DFT results

At the optB88-vdW//rev-vdW-DF2 level, an adlayer of WCp on W(110) (A = 1.14 nm²) (remark: not checked against measurements) shows an average formation energy per adsorbate at a coverage of 0.9 nm⁻², relative to bulk W and gas-phase CH₄ and H₂ of 4.80 eV, an average formation energy per adsorbate at a coverage of 3.5 nm⁻², relative to bulk W and gas-phase CH₄ and H₂ of 4.22 eV and an average formation energy per adsorbate at a coverage of 5.3 nm⁻², relative to bulk W and gas-phase CH₄ and H₂ of 5.33 eV.